DFT results

PtSe4Ta (P-3m1, No. 164), P-3m1 atomic arrangement with 50% mixed pairs by LAK (remark: doubtful: it includes the strain energy of another functional's geometry) -> relative energy taking the P-3m1 atomic ordering with 0% unlike-species pairs as zero 58.93 meV/atom